With RPBE, we obtain for a (0001)-oriented film of silver (ca. 7 Å thick, outermost silver exchanged for gold) a density of states within about 0.2 eV of the Fermi energy of 0.308 states/eV per atom.
Calculations on a (100)-oriented film of Pd₂GaSb (approximately 7 Å thick, indexed in the ordered unit cell, with As on the outermost Sb sites) with GGA-PBEsol yield a density of states within about 0.2 eV of the Fermi energy of 0.490 states/eV per atom.
Calculations on the (100) face of GaAl₂ (C2/m, No. 12) (14.0 Å thick film) with LDA (remark: doubtful) yield a density of states within about 0.2 eV of the Fermi energy of 0.359 states/eV per atom.
Calculations on the (001) face of B33 ZrNi (6.1 Å thick film) with GGA-PBE yield a density of states within about 0.2 eV of the Fermi energy of 1.113 states/eV per atom.
With GGA-PBE, we obtain for the (100) face of CoSbO₄ (I4̄m2, No. 119) (5.9 Å thick film) a density of states within about 0.2 eV of the Fermi energy of 0.410 states/eV per atom.
Calculations on romarchite (tin monoxide) with PBE+D3 yield a density of states within about 0.2 eV of the Fermi energy of 0.037 states/eV per atom.
Calculations on the (110) face of MoTi (Pm3̄m, No. 221) (11.1 Å thick film) with WC yield a density of states within about 0.2 eV of the Fermi energy of 1.352 states/eV per atom.
Calculations on the (101̄0) face of AuCuSb₂ (P3̄m1, No. 164) (7.4 Å thick film) with PBEsol+D3 (remark: doubtful) yield a density of states within about 0.2 eV of the Fermi energy of 0.287 states/eV per atom.
Calculations on the (010) face of TiNbO₄ (Cmmm, No. 65) (13.5 Å thick film) with RPBE yield a density of states within about 0.2 eV of the Fermi energy of 0.568 states/eV per atom.
With GGA-PBEsol, we obtain for the (110) face of MoCrAl (I4mm, No. 107) (8.7 Å thick film) (remark: doubtful) a density of states within about 0.2 eV of the Fermi energy of 0.795 states/eV per atom.
Calculations on a (110) film of WGeSi (about 9 Å thick, with C for the outermost Ge) with GGA-PBE yield a density of states within about 0.2 eV of the Fermi energy of 0.551 states/eV per atom.
Calculations on WTiO4 (I-4m2) with GGA-PBE yield a density of states within about 0.2 eV of the Fermi energy of 0.339 states/eV per atom, a G_VRH of 92.92 GPa, a Young's modulus E in the Hill approximation of 237.1 GPa, an elastic stiffness constant C11 of 511.5 GPa, an elastic stiffness constant C12 of 175.5 GPa and an elastic stiffness constant C13 of 44.51 GPa.
Calculations on a (100)-oriented film of Y₂AlSnGe₂ (approximately 10 Å thick, indexed in the unit cell of the ordered structure) with GGA-PBE yield a density of states within about 0.2 eV of the Fermi energy of 0.495 states/eV per atom.
Calculations on ordered Ba₀.₈Sr₀.₂ (I4/m, No. 87) with r²SCAN yield a density of states within about 0.2 eV of the Fermi energy of 1.144 states/eV per atom.
With GGA-PBEsol, we obtain for the (010) face of CoPdAs (Pnma, No. 62) (5.5 Å thick film) a density of states within about 0.2 eV of the Fermi energy of 0.777 states/eV per atom.
Calculations on hcp copper with WC yield a density of states within about 0.2 eV of the Fermi energy of 0.328 states/eV per atom and a Fermi-surface average of v_F of 9.538 10⁵ m/s.
Calculations on the (100) face of barium monosilicide (Cmcm, No. 63) (9.9 Å thick film) with GGA-PBEsol yield a density of states within about 0.2 eV of the Fermi energy of 0.731 states/eV per atom.
With GGA-PBEsol, we obtain for the (100) face of T′-lanthanum cuprate (8.0 Å thick film) (remark: doubtful) a density of states within about 0.2 eV of the Fermi energy of 0.436 states/eV per atom.
Calculations on the (101̄0) face of Be₂GaTi₃ (P3̄m1, No. 164) (7.3 Å thick film) with r²SCAN yield a density of states within about 0.2 eV of the Fermi energy of 1.177 states/eV per atom.
With LDA, we obtain for a (110)-oriented film of AgCuAl₂ (ca. 8 Å thick, outermost silver exchanged for gold) (remark: doubtful) a density of states within about 0.2 eV of the Fermi energy of 0.355 states/eV per atom.
Calculations on the (11-20) surface of δ-WN (P-6m2) (8.6 Å film) with SCAN yield a density of states within about 0.2 eV of the Fermi energy of 0.499 states/eV per atom.
Calculations on the (001) face of MnFe₂CoNi₂ (P2/m, No. 10) (18.3 Å thick film) with WC yield a density of states within about 0.2 eV of the Fermi energy of 0.685 states/eV per atom, a spin polarisation in the vicinity of the Fermi level of -41.21 % and a maximum local spin moment of 3.252 Bohr magnetons.
With PBE+D3(BJ), we obtain for the (010) face of gallium (Cmce, No. 64) (11.6 Å thick film) (remark: doubtful) a density of states within about 0.2 eV of the Fermi energy of 0.563 states/eV per atom.
Calculations on the (11-20) surface of TaMoCN (P-6m2) (5.8 Å film) with GGA-PBEsol yield a density of states within about 0.2 eV of the Fermi energy of 0.533 states/eV per atom.
Calculations on a (101̄1)-oriented film of tellurium (ca. 15 Å thick, outermost tellurium exchanged for selenium) with GGA-PBEsol yield a density of states within about 0.2 eV of the Fermi energy of 0.467 states/eV per atom.
With WC, we obtain for the (010) face of indium antimonide (Pmmn, No. 59) (12.2 Å thick film) a density of states within about 0.2 eV of the Fermi energy of 0.569 states/eV per atom.
With r²SCAN, we obtain for the (11-20) surface of silver subfluoride (Ag2F) (P-3m1) (4.4 Å film) a density of states within about 0.2 eV of the Fermi energy of 0.236 states/eV per atom.
With r²SCAN, we obtain for the (010) face of ZnAsS (Pnma, No. 62) (5.5 Å thick film) a density of states within about 0.2 eV of the Fermi energy of 0.348 states/eV per atom.
With LDA, we obtain for the (010) face of Ge₄Si₃C (Cm, No. 8) (5.6 Å thick film) a density of states within about 0.2 eV of the Fermi energy of 0.132 states/eV per atom.
With GGA-PBE, we obtain for MgIn₃ (Pm3̄m, No. 221) a density of states within about 0.2 eV of the Fermi energy of 0.418 states/eV per atom and a Fermi-surface average of v_F of 12.29 10⁵ m/s.
With GGA-PBE, we obtain for the (112̄0) face of ordered Zr₀.₅Ti₀.₅N (R3̄m, No. 166) (7.8 Å thick film) (remark: doubtful) a density of states within about 0.2 eV of the Fermi energy of 0.499 states/eV per atom.
Calculations on the (100) surface of Ta2Si (I4/mcm) (9.2 Å film) with r²SCAN yield a density of states within about 0.2 eV of the Fermi energy of 0.784 states/eV per atom.